Calculations on a selenium-on-arsenic substitution (site 5 of 6) in ordered GaP₀.₂₅As₀.₇₅ (#6) (1 in 12) with r2SCAN+rVV10+SOC (remark: doubtful: it includes the strain energy of another functional's geometry) yield a substitution energy of 0.69 eV.
Calculations on a neutral tellurium vacancy (next to 4 Cd) in ordered Mg₀.₄Cd₀.₄Zn₀.₂Te (#119) (50-atom cell, from the pure elements) with hybrid DFT (HSE06) (remark: doubtful: it includes the strain energy of another functional's geometry) yield a ΔEf of 2.87 eV.
Calculations on Nb₄V₂Mo₃ (#164) with DFT (PBEsol) yield a C33 of 295.1 GPa, a C44 of 72.59 GPa, a Poisson's ratio νH in the Hill approximation of 0.392, a longitudinal wave velocity of the polycrystalline aggregate of 5.623 km/s, a transverse sound velocity vt of the polycrystalline aggregate of 2.366 km/s and a Debye temperature from elastic wave velocities of 318.1 K.
With DFT (PBEsol), we obtain for a fluorine-on-oxygen substitution (site 1 of 2) in Rb₄RhO₅ (#79) (1 in 15) (remark: doubtful: the moment doesn't fit the electron count, so bands are partly filled on this k-mesh) a net spin magnetisation per cell of 3.494 μB and a highest spin moment of any atom of 1.139 μB.